Simulation summary

hybrid DFT (HSE06) run on wurtzite Al0.75Sc0.25N with Be on 8.33% of the cation sites and O on 8.33% of the anion sites, stress-free, one quasi-random Al32Sc12Be4N44O4 cell finished: static dielectric tensor component ε11 = ε22 at constant strain (3 ∥ c) = 8.76, static dielectric constant along c at fixed strain = 11.87
r2SCAN-D4//ωB97X-D3(BJ) run on dissociative electron capture by gaseous CoCl(CO)₃ to form the CoCl(CO)₂⁻ anion and neutral CO (remark: not checked against measurements; a ground state's spin is unsure) finished: Eth (thermochemical, 0 K) = -0.99 eV
r2SCAN+rVV10 run on amorphous SiO₂ slab with an areal density of 4.1 OH per nm², etch step (*O)2Si(OH)2 + HF(g) → (*O)2SiF(OH) + H2O(g) (HF replacing OH, with a neighbouring group of the surface as the proton's relay), at a site where one Si atom starts bonded to O at 1.60, O at 1.63, O at 1.64, O at 1.64 Å, 1.45 nm² cell (remark: not checked against measurements; one patch of a glass that a learned potential made; one site of one small amorphous model; the surface is metastable, as it has a lower form) finished: E_ads of the reactant prior to reaction (more negative = stronger binding) = -0.78 eV, net reaction energy including product desorption, relative to the separated reactants = -0.08 eV, ΔE (separated reactants → separated products, best site) = -0.31 eV, reaction energy before product desorption, relative to the separated reactants = -0.40 eV
scalar-relativistic r2SCAN run on isolated H⁰–Nb⁰ atom pair, lowest electronic state found, head-on collision, by centre-of-mass energy (remark: not checked against measurements) finished: minimum internuclear distance at a collision energy of 1 eV = 1.208 angstrom, minimum internuclear distance at a collision energy of 3 eV = 1.122 angstrom, minimum internuclear distance at a collision energy of 10 eV = 0.949 angstrom, minimum internuclear distance at a collision energy of 30 eV = 0.743 angstrom, minimum internuclear distance at a collision energy of 100 eV = 0.519 angstrom, minimum internuclear distance at a collision energy of 300 eV = 0.3342 angstrom